DFT results

compound & space group & case & theory & remark & result \\
\hline
β-phase Si$_3$N$_4$ (0001) surface with areal densities of 6.0 NH$_2$/nm² and 6.0 NH/nm² & - & band of the wag of NH2 bonded to Hf and Si (one mode per cell) at the reacting site after the step N-Hf(NH2)(NEtMe)2* + NH3 → N-Hf(NH2)2(NEtMe)* + HNEtMe (earlier: Hf(NEtMe)4 binds at N-H and loses NEtMe as HNEtMe, then NH3 replaces the grafted group's NEtMe with NH2, releasing HNEtMe), cell covering 1.5 square nanometres & rev-vdW-DF2 & such values missed their lab check in r2SCAN+rVV10; the product may have lower forms & band position (harmonic approximation) 809 1/cm \\
Ge(100)-(2×1):Cl with one Cl bonded to each Ge of every dimer & - & band of the Ge-Cl stretch of Cl bonded to Ge (8 modes per cell), cell covering 1.3 square nanometres & r2SCAN+rVV10 & - & harmonic vibrational frequency (intensity-weighted average) 417 1/cm \\
HfO$_2$($\bar{1}$11) (monoclinic, hydroxylated, terminal OH 2.3/nm², bridging OH 2.3/nm²) & - & band of the rock of CH3 bonded to S (2 modes per cell) at the reacting site after the step OH* + MeSO3H → O3SMe* + H2O, cell covering 1.3 square nanometres & DFT-PBEsol & such values missed their lab check in r2SCAN+rVV10; the product may have lower forms & harmonic vibrational frequency (intensity-weighted average) 933 1/cm \\
otherwise H-covered Si(001)-2×1 & - & band of the umbrella of GeH3 bonded to Si (mixed with the umbrella of GeH3 bonded to Ge; one mode per cell) at the reacting site after the step Ge2H6(g) → GeH3* + GeH3* (at the two atoms of one dimer (bare Si and bare Ge)), 2.4 nm² cell & r2SCAN+rVV10 & the product may have lower forms & band position (harmonic approximation) 781 1/cm; harmonic freq. (deuterated, H → D) 560 1/cm \\
α-cristobalite SiO2(101) with 4.9 single silanols per nm² & - & band of the bend of CH bonded to two C and Hf (the 4th highest in wavenumber of 5 such; 2 modes per cell) at the reacting site after the step O-Hf(C5H5)(NMe2)(OH)* + H2O → O-Hf(C5H5)(OH)2* + HNMe2 (earlier: HfCp(NMe2)3 binds at O-H and loses NMe2 as HNMe2, then H2O replaces the grafted group's NMe2 with OH, releasing HNMe2), 1.6 nm² cell & r2SCAN+rVV10 & such values missed their lab check in r2SCAN+rVV10; the product may have lower forms & harmonic vibrational frequency (intensity-weighted average) 912 1/cm; harmonic freq. (deuterated, H → D) 737 1/cm \\
amorphous InGaZnO$_4$ with a surface OH density of 6.9 nm⁻² & - & band of the bend of OH bonded to Ga and In (the lower in wavenumber of 2 such; one mode per cell) at the reacting site after the step O-SiH2(NHtBu)* + H2O → O-SiH2(OH)* + tBuNH2 (earlier: SiH2(NHtBu)2 binds at O-H and loses NHtBu as tBuNH2), cell covering 1.2 square nanometres & DFT-PBEsol & such values missed their lab check in r2SCAN+rVV10; one small patch, and a learned potential made the glass; the product may have lower forms & band position (harmonic approximation) 488 1/cm \\
TiN(111) terminated by a full O layer in the next N positions, with H bound to one O in three & - & band of the rock of CH3 bonded to Si (the 3rd highest in wavenumber of 3 such; one mode per cell) at the reacting site after the step O-H* + SiMe3(NMe2) → O-SiMe3* + HNMe2, cell covering 0.9 square nanometres & r2SCAN+rVV10 & such values missed their lab check in r2SCAN+rVV10; an idealized termination; the product may have lower forms & band position (harmonic approximation) 683 1/cm; harmonic freq. (deuterated, H → D) 512 1/cm \\
bare Mo(110) & - & band of the C-H stretch of CH3 bonded to three Mo (the higher in wavenumber of 2 such; one mode per cell) at the reacting site after the step Pt(MeCp)Me3 → Pt(MeCp)Me2* + Me*, 1.1 nm² cell & rev-vdW-DF2 & such values missed their lab check in r2SCAN+rVV10; other bonds also changed, which the equation doesn't show; the product may have lower forms & band position (harmonic approximation) 2853 1/cm \\
CaF$_2$ & Fm$\bar{3}$m, cubic & Y$_\text{Ca}$-H$_\text{i}$ associate, charge 0, C4v symmetry, local vibrational mode: the highest of 3, mainly a stretch of Y-H & HSE06 at r2SCAN's lattice & - & harmonic wavenumber ν̃ 1068 1/cm \\
bare Ru(0001) & - & band of the rock of CH3 bonded to Ru and Si (mixed with the rock of CH3 bonded to Si; the highest in wavenumber of 3 such; one mode per cell) at the reacting site before the step SiMe3* → SiMe2* + Me* (earlier: SiMe3(NMe2) dissociates at its bond to NMe2), 1.0 nm² cell & DFT-PBEsol & such values missed their lab check in r2SCAN+rVV10 & band position (harmonic approximation) 801 1/cm \\
4H-SiC & - & B$_\text{C}$-B$_\text{Si}$ associate, 4H polytype, charge 0, Cs symmetry, local vibrational mode: the highest of 2, mostly of atoms other than the defect's B and B, in a phonon gap & RPBE at r2SCAN's lattice & its lab check passed, but had no case like this & harmonic wavenumber ν̃ 684 1/cm \\
bixbyite In$_2$O$_3$ & - & Hf$_\text{In}$-O$_\text{i}$ associate, charge -1, C1 symmetry, local vibrational mode: the 3rd highest of 5, mostly of atoms other than the defect's O & RPBE at r2SCAN's lattice & its lab check passed, but had no case like this; may lie within the host's longitudinal optical band & vibrational wavenumber in the harmonic approximation using a cell with 80 sites and a single k point 675 1/cm \\